Computed values

1. Hf4Mn2FeCo5 (C2/m): r²SCAN (remark: doubtful) formation energy referenced to the R3̄m phases of Hf₂MnCo₃ and Hf₂MnFe₃ -8.244 meV per atom